Simulation summary

When Cs2SnGeI6 (space group R3m) (-2% uniaxial strain along [11-20]) is calculated with GGA-PBEsol, the energy relative to the unstrained cell is 1.159 meV/atom and the uniaxial stress, positive in tension is -0.423 GPa.
When tetragonal Rb₂SbSeCl₅ (space group #107) (+2.25% [110]/[001] shear strain) is calculated with BEEF-vdW, the energy relative to the unstrained cell is 0.379 meV/atom and the shear stress is 0.163 GPa.
When Cu2CdGeSe2Te2 (space group C2) (-1.6% biaxial strain in the (010) plane) is calculated with GAM, the energy relative to the unstrained cell is 2.643 meV/atom and the mean in-plane stress, positive in tension is -0.869 GPa.
We ran GGA-PBEsol on 87R-SiC (+1.5% [11̄00] uniaxial strain, lateral dimensions fixed) and found that its energy relative to the unstrained cell is 3.516 meV/atom and its uniaxial stress, positive in tension is 7.196 GPa.